First-principles data

When InTaS2 (P63/mmc) is calculated with r2SCAN+rVV10, the net magnetization is 0.00 μB per atom.

We ran r2SCAN+U+rVV10 on Mn2GeO5 (C2/c) and found that its net magnetization is 0.00 μB per atom.